Computed values

compound, case, functional, remark, result
second transition state of Ga-N bond breaking during aqueous etching of GaN with H3PO4 (modeled by the GaCl2(H2O)-NH2 cluster), "3 further explicit waters, etchant at 1 mol/L, a path on which the metal first binds the new group; at this point: Ga-N breaks", ωB97M-V/SMD//B3LYP-D4, -, Ga-N Wiberg bond order (bond to the leaving group) 0.12; intrinsic atomic orbital charge on the central Ga 1.03 e; intrinsic atomic orbital charge on the leaving N -0.83 e
the first transition state in the aqueous cleavage of the Ga-N bond of [Ga(OH)3-NH2]⁻ (a cluster model of GaN in an alkali) by F⁻, "3 further explicit waters, etchant at 1 mol/L, a path on which the metal first binds the new group; at this point: Ga-F forms", ωB97M-V/SMD//B3LYP-D4, continuum solvation is poor at so high a charge, Ga-N Wiberg bond order (bond to the leaving group) 0.48; intrinsic atomic orbital charge on the central Ga 1.31 e; intrinsic atomic orbital charge on the leaving N -0.81 e; Ga-F Wiberg bond order (forming bond) 0.13
second transition state in the aqueous cleavage of the Ga-N bond of [Ga(OH)3-NH2]⁻ (a cluster model of GaN in an alkali) by HF2⁻, "3 further explicit waters, etchant at 1 mol/L, a path on which the metal first binds the new group; at this point: Ga-N breaks", ωB97M-V/SMD//B3LYP-D4, continuum solvation is poor at so high a charge, Ga-N Wiberg bond order (bond to the leaving group) 0.11; intrinsic atomic orbital charge on the central Ga 1.34 e; intrinsic atomic orbital charge on the leaving N -0.84 e
first transition state in the aqueous cleavage of the Ga-N bond of Ga(OH)2(H2O)-NHGa(OH)2(H2O) (a cluster model of GaN) by HO2⁻ (keeping its O-O bond), "3 further explicit waters, etchant at 1 mol/L, a path on which the metal first binds the new group; at this point: Ga-O forms and H transfer", ωB97M-V/SMD//B3LYP-D4, -, Ga-N Wiberg bond order (bond to the leaving group) 0.49; intrinsic atomic orbital charge on the central Ga 1.28 e; intrinsic atomic orbital charge on the leaving N -0.95 e; Ga-O Wiberg bond order (forming bond) 0.36
first transition state in the aqueous cleavage of the Ga-N bond of [Ga(OH)3-NH2]⁻ (a cluster model of GaN in an alkali) by H3PO4, "3 further explicit waters, etchant at 1 mol/L, a path on which the metal first binds the new group; at this point: Ga-O forms", ωB97M-V/SMD//B3LYP-D4, -, Ga-N Wiberg bond order (bond to the leaving group) 0.44; intrinsic atomic orbital charge on the central Ga 1.32 e; intrinsic atomic orbital charge on the leaving N -0.78 e; Ga-O Wiberg bond order (forming bond) 0.15
the first transition state in the aqueous cleavage of the Ga-N bond of Ga(OH)2(H2O)-NHGa(OH)2(H2O) (a cluster model of GaN) by NH3, "3 further explicit waters, etchant at 1 mol/L, a path on which the metal first binds the new group; at this point: Ga-N forms", ωB97M-V/SMD//B3LYP-D4, -, Ga-N Wiberg bond order (bond to the leaving group) 0.51; intrinsic atomic orbital charge on the central Ga 1.32 e; intrinsic atomic orbital charge on the leaving N -0.95 e; Ga-N Wiberg bond order (forming bond) 0.10
intermediate in the aqueous cleavage of the Ga-N bond of [Ga(OH)3-NH2]⁻ (a cluster model of GaN in an alkali) by HF, "3 further explicit waters, etchant at 1 mol/L, a path on which the metal first binds the new group; at this point: with the bond whole and a new group other than water on the metal", ωB97M-V/SMD//B3LYP-D4, -, Ga-N Wiberg bond order (bond to the leaving group) 0.36; intrinsic atomic orbital charge on the central Ga 1.30 e; intrinsic atomic orbital charge on the leaving N -0.78 e; Ga-F Wiberg bond order (new bond) 0.41
TS1 structure for attack of HCl on Ga(OH)2(H2O)-NH2 (a molecular model of GaN) leading to Ga–N cleavage in water, "3 further explicit waters, etchant at 1 mol/L, its parts already together, a path on which the metal first binds the new group; at this point: Ga-Cl forms", ωB97M-V/SMD//B3LYP-D4, -, Ga-N Wiberg bond order (bond to the leaving group) 0.46; intrinsic atomic orbital charge on the central Ga 1.30 e; intrinsic atomic orbital charge on the leaving N -0.78 e; Ga-Cl Wiberg bond order (forming bond) 0.26